DFT-PBEsol gives VNi7 [P-6m2] an elastic stiffness constant C44 of 71.10 GPa, a νH of 0.329, a vL (polycrystal) of 6.301 km/s, a polycrystalline transverse sound velocity of 3.180 km/s and a Debye temperature from elastic wave velocities of 484.0 K.

PET-OMat-S (machine-learned potential) predicts that ordered Sn0.4Ge0.6Te [R-3m] has an elastic stiffness constant C44 of 42.26 GPa, a νH of 0.245, a vL (polycrystal) of 3.477 km/s, a polycrystalline transverse sound velocity of 2.021 km/s and a Debye temperature from elastic wave velocities of 216.6 K.

PET-OMat-S (machine-learned potential) gives Ni3AuSn2 [P6/mmm] an elastic stiffness constant C44 of 55.27 GPa, a νH of 0.321, a vL (polycrystal) of 4.383 km/s, a polycrystalline transverse sound velocity of 2.251 km/s and a Debye temperature from elastic wave velocities of 291.5 K.

MACE-MPA-0 (machine-learned potential) predicts that Mo2RhCo [P4/mmm] has an elastic stiffness constant C44 of 147.7 GPa, a νH of 0.295, a vL (polycrystal) of 6.352 km/s, a polycrystalline transverse sound velocity of 3.425 km/s and a Debye temperature from elastic wave velocities of 473.5 K.

SevenNet-0 (machine-learned potential) gives CsAgCdS2 [I-4m2] an elastic stiffness constant C44 of 7.34 GPa, a νH of 0.299, a vL (polycrystal) of 2.586 km/s, a polycrystalline transverse sound velocity of 1.384 km/s and a Debye temperature from elastic wave velocities of 151.9 K.

PET-OMAD-S (machine-learned potential) predicts that TiVCSi [P-3m1] has an elastic stiffness constant C44 of 171.0 GPa, a νH of 0.219, a vL (polycrystal) of 8.443 km/s, a polycrystalline transverse sound velocity of 5.062 km/s and a Debye temperature from elastic wave velocities of 732.5 K.

PET-OMat-S (machine-learned potential) predicts that Y3MnFeSb3O14 [R-3m] has an elastic stiffness constant C44 of 93.29 GPa, a νH of 0.266, a vL (polycrystal) of 6.865 km/s, a polycrystalline transverse sound velocity of 3.878 km/s and a Debye temperature from elastic wave velocities of 550.2 K.

PET-OMat-S (machine-learned potential) predicts that NbIr [P4/mmm] has an elastic stiffness constant C44 of 116.4 GPa, a νH of 0.331, a vL (polycrystal) of 5.045 km/s, a polycrystalline transverse sound velocity of 2.538 km/s and a Debye temperature from elastic wave velocities of 335.0 K.

DFT-PBEsol predicts that HfZr5O6 [P-62m] has an elastic stiffness constant C44 of 141.5 GPa, a νH of 0.254, a vL (polycrystal) of 6.914 km/s, a polycrystalline transverse sound velocity of 3.971 km/s and a Debye temperature from elastic wave velocities of 565.1 K.

DFT (LDA) predicts that LiRhNiGa [F-43m] has an elastic stiffness constant C44 of 98.28 GPa, a νH of 0.306, a vL (polycrystal) of 5.633 km/s, a polycrystalline transverse sound velocity of 2.976 km/s and a Debye temperature from elastic wave velocities of 438.5 K.

PET-OMat-S (machine-learned potential) predicts that BaLa2Ir [R-3m] (on the lattice of BaLa2Co) has an elastic stiffness constant C44 of 4.91 GPa, a νH of 0.331, a vL (polycrystal) of 2.242 km/s, a polycrystalline transverse sound velocity of 1.127 km/s and a Debye temperature from elastic wave velocities of 112.4 K.

PET-OMat-S (machine-learned potential) gives Sc5Co4In [P4/mmm] an elastic stiffness constant C44 of 48.48 GPa, a νH of 0.289, a vL (polycrystal) of 5.173 km/s, a polycrystalline transverse sound velocity of 2.819 km/s and a Debye temperature from elastic wave velocities of 365.4 K.